DFT results

Compound & Case & Functional & Remark & Result \\
\hline
Si dangling bond back-bonded to three O atoms near the Si(001)/SiO$_{2}$ interface, model 2 & 2.6 Å into the amorphous SiO2 from interface 1, total charge 0, reaction: Si-H + H2O → Si-OH + H2 & RPBE + transition-state theory with a kT/h prefactor & one path at one site in one model; not checked against measurements & log10 of the zero-point-corrected forward rate per second (at 125 °C) -12.7; log10 of the zero-point-corrected forward rate per second (at 400 °C) -2.0 \\
a C dangling bond (backed by three Si) near the interface of SiO2 on the polar faces of 4H-SiC & 0.8 Å into the 4H-SiC from interface 2, the C face, (000-1), of 4H-SiC against SiO2, total charge 0, reaction: C-H + H′2 → C-H′ + HH′ & HISS + transition-state theory with a kT/h prefactor & one path at one site in one model; the same calculation in HSE06 missed its lab check & log10 of the zero-point-corrected forward rate per second (at 125 °C) -35.2; log10 of the zero-point-corrected forward rate per second (at 400 °C) -15.3; log10 of the zero-point-corrected reverse rate per second (at 125 °C) -35.2; log10 of the zero-point-corrected reverse rate per second (at 400 °C) -15.3 \\